Calculated properties

Al interstitial inside the layer of free-standing monolayer 2H-WS2 | HSE (remark: the same atoms are lower as another defect; not checked against measurements) | binding energy of the free neutral atom to the sheet (positive if bound) -1.95 eV